## nitrided SiO2 on Si(001), Si dangling bond (backed by three Si, a model of the Pb1 centre) with added H near the interface, 0.6 Å into the Si from interface 2
HSE06 results
remark: one site in one model; a lower structure may be missing; this method missed its lab check
binding energy (positive = bound) relative to interstitial H located 8.6 Å into the Si, with the Fermi level at the Si valence band maximum: 2.11 eV
H binding energy referenced to an interstitial site 8.6 Å inside the Si (Fermi level at the center of the Si bandgap, positive if favorable): 2.67 eV
binding energy relative to interstitial H at a depth of 8.6 Å in the Si (positive if bound) with the Fermi level at the Si conduction band minimum: 2.32 eV